First-principles data

compound  space group  case  functional  remark  result
clean TiN(100) surface  -  reaction Hf(NMe2)4 → C8H23HfN4* + H* (by C-H scission, on the surface's metal atoms; Hf(NMe2)4 = tetrakis(dimethylamido)hafnium) at a full inhibitor layer of bis(dimethylamino)dimethylsilane (bound by SiMe2(NMe2)2 → SiC4H12N* + C2H6N*; 1.1 per nm²), less one molecule per cell,, lateral cell area 1.78 nm², under 10 Pa of gas  transition-state theory on r²SCAN+rVV10  not checked against measurements; with estimated vibrations  activation energy for reaction out of the adsorbed state from the Arrhenius equation at 250 °C 2.42 eV; log10 of the prefactor of the reaction from the adsorbed state in s⁻¹ at 250 °C 13.1; log k (base 10, k in s⁻¹) for the surface reaction from the adsorbed state at 250 °C -10.3; log10 of the reaction probability at 250 °C -4.8
pre-reactive complex for gas-phase ligand exchange between Nb(CH₃)₃Cl₂ and AlCl₃ to form Nb(CH₃)₂Cl₃ and Al(CH₃)Cl₂  -  spin-zero state  ωB97X-D3(BJ)  -  separation of the aluminum and carbon atoms between which the reaction forms a bond 3.49 Å; MBO(Al–C) for the bond formed during the reaction 0.00
one selenium atom on suspended monolayer 1H-WS₂ with a single top-side sulfur vacancy  -  where it lands from below  r²SCAN+rVV10  -  theoretical occupied–unoccupied gap at the Brillouin-zone centre (80-atom periodic sheet) 1.32 eV
cleavage of the Si–O bond by aqueous H₂PO₄⁻ in the Si(OH)F₂-OSiH₃ cluster model of SiO₂  -  extra explicit waters: 3, etchant: 1 M, mechanism: associative  LC-ωPBE-D3(BJ)/SMD//B3LYP-D4  this method missed its lab check  ΔG‡ at 25 °C (maximum rise in G from the reactants or any prior minimum) 32.8 kJ/mol; log10 of the Eyring rate constant per bond (s⁻¹) at 25 °C and 1 M etchant 7.0
methyl-terminated OSG (SiCOH) with Me/Si ≈ 0.67 (Si₂₇C₁₈O₄₅H₅₄ cell)  -  reaction Si-O + CH3OH → Si-OCH3 + H-O of one molecule with one Si-O bond, product state for one representative 1.62 Å bond, attacked Si coordinated to 3 O and 1 C, leaving O coordinated to 2 Si at 150° to that bond  r²SCAN+rVV10  the glass is a bond-switching model  Bader charge on the attacked Si atom 3.14 e; Bader charge of the leaving oxygen -1.47 e; partial charge (Bader) on the molecule's O -1.38 e; AIM charge on the hydrogen atom being transferred 0.66 e
an interstitial O2 molecule in amorphous In-Ga-Zn oxide (In:Ga:Zn = 1:3:6)  -  at a site beside a void where it rests at charge 0 as a triplet O2 molecule, with O bonded to no metal, and O bonded to no metal, Fermi level at the conduction band minimum, against O2 gas  HSE06 (relaxed in HSE06)  a learned potential made the glass; not checked against measurements, and a related check on crystals missed; without dispersion; one site in one model  charged-state formation energy (q = 0) 0.14 eV; charged-state formation energy (q = -1) -0.46 eV; charged-state formation energy (q = -2) -1.07 eV
gaseous SeO⁺  -  doublet, cation of: selenium monoxide  ωB97X-D3(BJ)  -  charge on the Se atom from Hirshfeld population analysis (HPA) 0.99 e; charge on the O atom from Hirshfeld population analysis (HPA) 0.01 e; Se Hirshfeld spin population 0.66; O Hirshfeld spin population 0.34
Sc-doped Σ9 (114)[1-10] symmetric tilt grain boundary in bcc Mo  -  on a Mo site at a distance of 2.6 Å from the grain boundary plane, 1 solute atom per 0.84 nm² of boundary  r2SCAN  this method missed its lab check  impurity segregation energy with respect to the substitutional position in bulk Mo (negative = attractive) -0.03 eV
alpha-Al₂O₃  R-3c  H at an interstitial site, q = -1, defect density 1×10²⁰ cm⁻³, without phonon-carrier scattering, orientational average  r²SCAN + T-matrix and Boltzmann transport  this method missed its lab check on dopants that give free carriers; the defect's scattering is probably a little low  relative reduction in κph (300 K) 14 %; additional thermal resistivity at 300 K 4.3 m K/kW
polar orthorhombic (Pca21) ZrO₂ with Mg on 3.12% of the cation sites and compensating vacancies on 1.56% of the O sites  -  (001) thin film under +1% biaxial strain, one quasirandom Zr₃₁MgO₆₃ supercell  LDA  not checked against measurements  mean static k value at fixed strain 25.3; ε⊥ (static, normal to the film plane, fixed strain) 26.9; orientationally averaged ε∞ 5.41; clamped static relative permittivity along a (long axis) 21.6; ε22^S (static) 27.5; static dielectric constant along the polar c axis at fixed strain 26.9
gas-phase dissociative electron attachment e⁻ + Ru(EtCp)Me(CO)2 → RuMe(CO)2 + EtCp⁻  -  -  B2GP-PLYP-D3(BJ)//ωB97X-D3(BJ)  not checked against measurements  thermodynamic energy threshold E_thr at 0 K 2.93 eV
loss of I⁻ from AlI₃ on gas-phase electron attachment to leave neutral AlI₂  -  -  r²SCAN-D4//ωB97X-D3(BJ)  not checked against measurements  thermodynamic energy threshold E_thr at 0 K 0.24 eV
bare Cu(100)  -  reaction HfCl4 → HfCl3* + Cl* at a full inhibitor layer of (dimethylamino)trimethylsilane (bound by SiMe3(NMe2) → SiC5H14N* + ½ H2; 2.0 per nm²), 1.01 nm² cell  optB88-vdW//r²SCAN+rVV10  not checked against measurements; the inhibitors move aside, over an unknown barrier  ΔE, separated reactants → adsorbed products -0.85 eV
epitaxial Fe strained to the in-plane lattice of Ta(110)  -  3-monolayer film  r²SCAN+rVV10  -  work function (WF) 4.13 eV; shortest distance between the first layer and substrate Ta atoms 2.59 Å; first-layer Bader charge per atom -0.23 e; abs(ms) per atom in the topmost layer, Hirshfeld partitioning 3.16 Bohr magnetons; surface d-band center vs. EF, top layer -1.19 eV
gas-phase silylation Rh(C2H4)2Cp + SiH4 → Rh(C2H4)2(SiH3) + CpH  -  -  transition-state theory with Eckart tunneling on ωB97M-V//ωB97X-D3(BJ)  not checked against measurements; a lower saddle may exist  log10 P_rxn (per collision, T = 100 °C, high-pressure limit) -24.1; log10 P_rxn (per collision, T = 200 °C, high-pressure limit) -19.9; log10 P_rxn (per collision, T = 300 °C, high-pressure limit) -17.1; log10 P_rxn (per collision, T = 400 °C, high-pressure limit) -15.2
chlorinated monoclinic HfO₂(-111) surface at a Cl coverage of 9.2 nm⁻²  -  reaction Hf(CH3)* + 3 Cl* → Hf vacancy + HfCl3(CH3)(g) at a top Hf atom (originally bonded to 4 O and 3 Cl), 1.31 nm² surface cell  HSE06-D3(BJ)//r²SCAN+rVV10  not checked against measurements; includes the strain of a crowded layer; may include a rearrangement of the surface  etch product desorption energy 1.90 eV
the reaction CH2OH* → CH2* + OH* on Ni/Si-terminated NiSi(010) (axes b < a < c)  -  -  rev-vdW-DF2  not checked against measurements  energy change of the surface reaction, each species adsorbed on its own -1.30 eV
WHfSi  Pnma  crystal structure from r2SCAN, cell edges b, a, c in order of increasing length  r2SCAN  -  average Fermi velocity 4.63 ×10⁵ m/s
a-InGaZnO (In:Ga:Zn = 1:1:2)  -  O atom (bonded to 2 In and 2 Zn; 3.76 Å from the defect) at an O vacancy holding two H (charge +2; as one H on metal and a hydroxyl; the missing O was bonded to 1 In, 1 Ga and 2 Zn; nearest metals In at 2.0 Å, Zn at 2.2 Å, Zn at 2.4 Å, Ga at 2.6 Å and Zn at 3.5 Å)  r2SCAN  not checked against measurements; a learned potential made the glass; includes a lasting rearrangement of the glass; without the cell's charged background, about 0.2 eV higher per unit of positive charge; with the core hole its sign may differ  initial-state O 1s core-level binding energy shift relative to the O average in the defect-free film -0.16 eV; initial-state chemical shift of the O 1s XPS binding energy from the same atom's defect-free value -0.07 eV
Mg–Sn pair (neutral atoms, isolated)  -  pair energy minus the sum of the isolated-atom energies, lowest state found  scalar-relativistic CCSD(T)  not checked against measurements  interatomic potential at 2 Å 2.108 eV; interatomic potential at 2.2 Å 0.460 eV; interatomic potential at 2.4 Å -0.337 eV
beta-Ga₂O₃  C2/m  substitutional Co on the Ga site, octahedral Ga position, charge q = 0, defect density 1e20 cm⁻³  HSE06 (partly with r²SCAN force constants) + T-matrix and Boltzmann transport  the same calculation in r2SCAN missed its lab check  mean phonon-defect scattering rate τ⁻¹ at a frequency of 1.5 THz 0.35 ns⁻¹; mean phonon-defect scattering rate τ⁻¹ at a frequency of 2 THz 1.2 ns⁻¹; mean phonon-defect scattering rate τ⁻¹ at a frequency of 3 THz 4.8 ns⁻¹; mean phonon-defect scattering rate τ⁻¹ at a frequency of 4 THz 22 ns⁻¹; mean phonon-defect scattering rate τ⁻¹ at a frequency of 6 THz 54 ns⁻¹
amorphous indium-zinc oxide (1:3 In:Zn)  -  Zn atom (bonded to 4 O; 3.81 Å from the defect) at interstitial H (charge -1; as H on metal; nearest metals Zn at 1.7 Å, Zn at 1.7 Å, Zn at 2.6 Å, Zn at 2.6 Å and Zn at 2.7 Å)  r2SCAN  such values missed their lab check; a learned potential made the glass; usually not the lowest form at this charge  ⁶⁷Zn C_Q 21.7 MHz; electric-field-gradient (EFG) asymmetry η 0.79
PH₂ on the Al/Rh-terminated (110) surface of RhAl  -  -  rev-vdW-DF2  this method missed its lab check  energy of formation from PH₃(g) and H₂(g) -1.70 eV
hydroxylated monoclinic ZrO2(-111), with 4.5 bridging OH per nm²  -  surface O atom (bonded to Zr, and to Si of the adsorbate; accepting an H bond from O; 0.4 Å above the adsorbate-free surface's top heavy atom) beside the adsorbed product of the step O-H* + SiCl4 → O-SiCl3* + HCl, coverage 0.75 per nm²  HSE06 ΔSCF on r²SCAN+rVV10 geometries  its lab check passed, but had no case like this; the product may have lower forms  O 1s BE (vs. E_vac of the adsorbate-free surface, one-point calibration to experiment) 535.56 eV; ΔBE(O 1s) vs. the substrate peak 0.92 eV